Calculated properties

1. aluminium nitride, S_N-S_N: r2SCAN lowest total energy found for defects 4.37 Å apart minus that of the nearest pair in the +2 charge state -0.27 eV
2. hafnium zirconate (space group I41md, No. 109), (211) slab, outermost layer O, subsurface Hf, O, O and Hf, from the bulk band edges: r2SCAN E_vac − E_VBM 7.08 eV
3. Sr2Zn4InGe3 (space group P-4m2), (100) surface, ending in SrZn2Ge2 over SrZn2InGe: r2SCAN work function φ 3.71 eV
4. Mg2PtSi (space group P63/mmc, No. 194), (10-10) slab, outermost layer 2 Si, subsurface Mg2Pt: r2SCAN work function φ 3.99 eV
5. Rb3Cr(OH)6 (space group R-3c, No. 167), (01-12) slab, outermost layer a half layer of Rb, subsurface H, from the bulk band edges: r2SCAN+U E_vac − E_VBM 3.24 eV
6. BaNiO2 (space group Cmcm, No. 63), C_O: r2SCAN with HSE06 band edges (remark: further charges may be stable) luminescence band width at 300 K for capture of a hole by the defect with charge -1 0.44 eV
7. monoclinic hafnium molybdate (space group C2/c, No. 15), (110) slab, outermost layer O, subsurface a half layer of Mo, O, O, 2 O and MoO: r2SCAN surface energy σ 0.60 J/m²
8. Ru2SeS3 (space group P21), (100) surface, ending in SeS over 2 Ru and, on the other side, ending in 2 S over Ru: r2SCAN average surface formation energy 1.18 J/m², occupied surface-state level above the bulk VBM 0.26 eV, average of the principal surface stresses (mean of both faces, tension positive) 0.3 N/m
9. monoclinic ZrO2 (space group P21/c), F on O's site next to Hf on Zr's site: r2SCAN E_bind for (F_O-Hf_Zr)• from F_O• + Hf_Zr× (> 0 is attractive) 0.00 eV
10. Cs2RbCo(CN)6 (space group P21/c), (010) surface, ending in N (out of CN2) over CN (out of CN2), C, Cs, N, C, RbCo, C, N, Cs, C, CN2, CN2 and C: r2SCAN occupied surface-state level above the bulk VBM 0.48 eV, tensile surface stress τ averaged over in-plane directions -0.1 N/m
11. Ba3PtS2 (space group Immm, No. 71), (001) slab, outermost layer a half layer of BaPt, subsurface BaS: r2SCAN+rVV10 surface energy σ 0.68 J/m²
12. monoclinic hafnium dioxide, Vac_O: HSE06 (remark: shallow levels aren't counted) highest stable q 2 e, minimum stable charge -2 e
13. BaRuZn2Ga (space group P4/mmm, No. 123), (001) slab, outermost layer a half layer of BaGa, subsurface RuZn2: r2SCAN tensile surface stress τ averaged over in-plane directions 1.2 N/m
14. BeZnGe2As4 (space group I-4): r2SCAN formation enthalpy -0.23 eV per atom
15. Ta4Co5As5 (space group I-4), Ta vacancy, in the growth that favours it most: r2SCAN with HSE06 band edges formation energy in the -1 charge state with the Fermi level at the valence band maximum 2.52 eV, formation energy in the -2 charge state with the Fermi level at the valence band maximum 3.64 eV, formation energy in the -3 charge state with the Fermi level at the valence band maximum 5.29 eV
16. Sr4Hf3SnO12 (space group P-1, No. 2), (001) slab, outermost layer Sr2O2, subsurface 2 O and 2 Hf, from the bulk band edges: HSE06 electron affinity χ -0.84 eV